{"compound": "an O dangling bond (backed by one Si) near the interface of amorphous SiO2 on monolayer MoS2", "system": "2.4 Å into the amorphous SiO2 from interface 2", "method": "HSE06+D3(BJ)", "remark": "one site in one model; shallow levels aren't counted", "stable charge with the Fermi level at the VBM of monolayer MoS2 [e]": 0.00, "stable charge with the Fermi level at the CBM of monolayer MoS2 [e]": -1}